trimethylsilylated α-cristobalite SiO<sub>2</sub>(101) (2.4 OSiMe3/nm², 2.4 OH/nm²), one impact of a neutral 25 eV Ar atom, incident along the normal, aimed at a point 0.1 Å from the highest Si atom, on a line that passes 0.87 Å from H 2.2 Å above the top and 1.28 Å from C 1.2 Å above the top, slab at 0 K, depths below the host's highest atom, negative above it by r2SCAN molecular dynamics (remark: the total energy wasn't well conserved; one trajectory, not a mean) → kinetic energy of the slab (at 1.2 fs) 0.00 eV, kinetic energy of the slab (at 7.1 fs) 0.00 eV, kinetic energy of the slab (at 13 fs) 0.03 eV, kinetic energy of the slab (at 19 fs) 0.61 eV, kinetic energy of the slab (at 26 fs) 3.89 eV, kinetic energy of the slab (at 33.1 fs) 5.70 eV
reconstructed β-Si<sub>3</sub>N<sub>4</sub>(0001) without any termination, one impact of a neutral 50 eV Ar atom, incident at 55° from the normal, on a line that passes 0.82 Å from N 0.5 Å below the top and 1.53 Å from Si 1.9 Å below the top, slab at 0 K, depths below the host's highest atom, negative above it by r2SCAN molecular dynamics (remark: one trajectory, not a mean) → kinetic energy of the slab (at 0.8 fs) 0.00 eV, kinetic energy of the slab (at 5 fs) 0.00 eV, kinetic energy of the slab (at 9.2 fs) 0.00 eV, kinetic energy of the slab (at 13.4 fs) 0.00 eV, kinetic energy of the slab (at 17.6 fs) 0.00 eV, kinetic energy of the slab (at 21.7 fs) 0.00 eV